DFT results

With transition-state theory on RPBE//r²SCAN+rVV10, we obtain for the reaction SiCl3* + H* → SiCl2* + HCl(g) (elimination from an adsorbed fragment; the group's Cl leaves with the other site's H) at neighbouring atoms of two dimers in one row (Si-SiCl3 and Si-H) on otherwise H-covered Si(001)-2×1 (2.36 nm² cell) (remark: not checked against measurements; a lower path may exist; the products lie above the transition state) a log k (base 10, s⁻¹), 400 °C of -7.8, a log k (base 10, s⁻¹), 600 °C of -2.7, a log k (base 10, s⁻¹), 800 °C of 0.6 and a log k (base 10, s⁻¹), 1000 °C of 2.8.
With transition-state theory on r²SCAN+rVV10, we obtain for the reaction O-Mo(NtBu)2(NMe2)* + NH3 → O-Mo(NtBu)2(NH2)* + HNMe2 (co-reactant's ligand exchange; following O-H* + Mo(NtBu)2(NMe2)2 → O-Mo(NtBu)2(NMe2)* + HNMe2; the grafted Mo is bonded to one O of the surface) on hydroxylated α-cristobalite SiO2(101) with 4.9 single silanols per nm² (in-plane supercell area 1.63 nm²) (remark: this method missed its lab check on barriers; a higher saddle may lie on the way; a lower path may exist) a log10 k_ads→TS (k in s⁻¹) at 300 °C of 3.4 and a log10 k_ads→TS (k in s⁻¹) at 400 °C of 4.6.
Calculations on the reaction SiHCl2* → SiHCl* + Cl* (decomposition of an adsorbed fragment; the group's Cl moves to a surface Ge atom that is three or more bonds from its site, and its Si atom bonds to a surface Ge atom that is two bonds from its site) at the two atoms of one dimer (Ge-SiHCl2 and Ge-H) on otherwise bare Si(001)-2×1 with a single-atomic-layer Ge termination (in-plane supercell area 2.36 nm²) with transition-state theory on r²SCAN+rVV10 (remark: this method missed its lab check on barriers; a state with two lone dangling bonds may have a lower, spin-polarized form) yield a log k (base 10, s⁻¹), 400 °C of 5.9, a log k (base 10, s⁻¹), 600 °C of 7.4, a log k (base 10, s⁻¹), 800 °C of 8.3 and a log k (base 10, s⁻¹), 1000 °C of 9.0.